Calculated properties

Zr₃NbC₂N₂ [R3̄m], neutral point defect Zr_Nb, 32-site supercell, all Δμ = 0 relative to the elemental phases | r2SCAN meta-GGA | formation energy E_f -0.64 eV
Zr₃NbGa₂C₂ (112̄0) [P3m1], d_slab = 4.9 Å | PBEsol+DMFT | computed band gap 0.00 eV
YZr₂Cu₉ [R3̄m], neutral point defect V_Cu (site 1 of 3), 36-site supercell, all Δμ = 0 relative to the elemental phases | r2SCAN meta-GGA | formation energy E_f 2.00 eV
Y2Pt6P [R-3m], (0001) surface, 17.0 Å film | DFT (PBEsol) | density of states N(E) averaged over approximately EF ± 0.2 eV 0.309 states/eV per atom